Simulation summary

ScCr2Zn (space group P4/nmm), compare: mixture by PBEsol against the same mixture relaxed again → energy in PBEsol above the mixture of its competing phases 155 meV per atom